Formula  Symmetry  Functional  Remark  Energy of mixing from W2Mo3 and Nb2Mo3 in the I4/mmm structure [meV/atom]
orthorhombic NbWMo3  Cmcm  r2SCAN+SOC  doubtful: it includes the strain energy of another functional's geometry  -16.44